YAlO$_3$ in R$\bar{3}$c by DFT-PBE → density 5.254 g/cm³, mean distance to the nearest neighbour 1.975 Å, lattice constant a 5.305 Å, lattice constant c 12.75 Å, mean distance from the Y site to its 6 nearest neighbours 2.448 Å; vs experiment: YAlO3 (perovskite, Pnma): density = 5.35 g/cm³ (from unit-cell volume)
Li$_2$NiCuO$_4$ in I$\bar{4}$m2 by SevenNet-0 (machine-learned potential) → volume 8.8 Å³/atom
Ga$_5$N$_2$P$_2$As in R3m by DFT (r2SCAN) → computed band gap 0.00 eV
Ag$_6$InSn in P4/mmm by DFT (LDA) (remark: without LO-TO splitting) → top optical phonon 162 cm-1